First-principles data

At the r2SCAN level, Zr6ScGa2N3 (space group C2/m) shows an average volume per atom of 17 Å3/atom.
According to vdW-DF-cx, cotunnite HfO2 (space group Pnma) (-3% uniaxial strain along [010]) has a computed band gap of 3.0 eV. As measured, unstrained HfO2 (phase not stated) has a band gap of 5.8 eV.
At the HSE06 level, Cu₂GeSSe₂ (space group #36) shows a computed minimum direct energy gap of 0.999 eV.
At the PBEsol level, Cs₅H₃F₂ (space group #12) shows a static k value of 10.
At the LDA level, HfRuIrAl (space group #216) shows an average volume per atom of 15 Å3/atom.
According to HSE06, NbNiSn (space group F-43m) (at 3 GPa) has an average volume per atom of 17 Å3/atom.
According to vdW-DF2, TiRuAl (space group Cmcm) (remark: doubtful: it includes the strain energy of another functional's geometry) has a ΔE_f of -0.5 eV atom⁻¹.
According to r2SCAN+D3(BJ)-ATM, Fr₂LuInI₆ (space group #225) has an electron effective mass m* of 0.36 m0.
According to PBEsol+U, ScZn2 (space group Imma) (on the lattice of TmZn2) has a mean density of states in a window of roughly ±0.4 eV centred on E_F of 0.755 states/eV per atom.
At the vdW-DF3-opt2 level, Hf₂NbTe₆ (space group #162) shows an average volume per atom of 29 Å3/atom.
At the r2SCAN+D3(BJ)-ATM level, Cu₃NbSe₃Te (space group #160) shows a static k value of 8.
According to r2SCAN+SOC, BaMgCuAs₂ (space group #119) has a ΔE_f of -0.8 eV atom⁻¹.
At the MS-B86bl level, CaNi4AsP2 (space group P4/mmm) shows a ΔE_f of -0.6 eV atom⁻¹.
At the PBEsol level, Sc₃PdC (space group #140) shows a lowest ω_opt(Γ) (< 0 if imaginary) of -34.25 cm⁻¹.
According to MACE-MPA-0 (machine-learned potential), ordered Sr₀.₅Ca₀.₅AgGa (space group #164) has a ΔE_f of -0.4 eV atom⁻¹.
At the rVV10 level, Nb2Te (space group P4/nmm) (remark: without LO-TO splitting) shows an ω_max(Γ) of 230 cm⁻¹.
At the MACE-MPA-0 (machine-learned potential) level, Lu₂Sc₃AgSe₈ (space group #160) shows an average volume per atom of 27 Å3/atom.
At the r2SCAN level, ZrNb₂N₃ (space group #187) shows an average volume per atom of 11 Å3/atom.
According to PBEsol, AuAg₂Sn (space group #156) has an average volume per atom of 19 Å3/atom.
At the HSE06 level, ordered In₀.₄Al₀.₆P₀.₂As₀.₈ (space group #119) (at 6 GPa) shows a computed minimum direct energy gap of 1.927 eV.
At the PET-OMat-S (machine-learned potential) level, Ta2NbV3Mn6 (space group Cmmm) (+3% biaxial strain in the (010) plane) shows an E(ε) − E(0) of 23.19 meV per atom and an average in-plane stress (σ_xx + σ_yy)/2 (tensile > 0) of 8.950 GPa.
According to HSE06+D3, LaBrI₂ (space group #63) (-3% isotropic strain within the (010) plane) has a lowest ω_opt(Γ) (< 0 if imaginary) of 47.48 cm⁻¹.
At the PBEsol level, Mg8SnGe3 (space group Pm-3m) shows an aggregate shear-wave velocity V_S of 3.411 km s⁻¹ and a θ_D^el of 397.4 K.
According to PBEsol, Ba2CdWO6 (space group I4/m) has an average volume per atom of 14 Å3/atom.
According to optPBE-vdW, Sc2GaP (space group Cmcm) (-0.5% biaxial strain in the (001) plane) has a mean density of states in a window of roughly ±0.2 eV centred on E_F of 0.558 states/eV per atom, an E(ε) − E(0) of 0.399 meV per atom and an average in-plane stress (σ_xx + σ_yy)/2 (tensile > 0) of -0.702 GPa.
According to PET-MAD-S 1.6 (machine-learned potential), Cd₃Al₃SbAs₂Se₃ (space group #8) has a ΔE_f of -0.6 eV atom⁻¹.
At the PBEsol level, Ba2Cd4P2SbAs (space group I4mm) (on the lattice of Ba2Ca4P2SbAs) shows a mean density of states in a window of roughly ±0.2 eV centred on E_F of 0.364 states/eV per atom.
According to r2SCAN, Sr3SSe2 (space group P-3m1) (+0.5% uniaxial strain along [1-100]) has an E(ε) − E(0) of 0.160 meV per atom and a uniaxial stress (tension positive) of 0.346 GPa.
At the PET-MAD-S 1.6 (machine-learned potential) level, ordered Rb₀.₂₅K₀.₇₅AgSe (space group #107) shows an average volume per atom of 27 Å3/atom.
According to optB86b-vdW, Zr2Si (space group P-62m) has a mean density of states in a window of roughly ±0.2 eV centred on E_F of 0.792 states/eV per atom.
According to PBEsol, ScInW2O8 (space group P-3m1) has a lowest ω_opt(Γ) (< 0 if imaginary) of 24.04 cm⁻¹, a one-third of the trace of the high-frequency dielectric tensor of 3.692, a directionally averaged long-wavelength refractive index of 1.922 and an optical birefringence (extraordinary minus ordinary) of -0.091.
According to PBEsol+SOC, ordered Mo₀.₅W₀.₅O₂ (space group #123) (remark: doubtful: a missing or small moment may come from starting with too little spin, or none) has a computed band gap of 0.0 eV.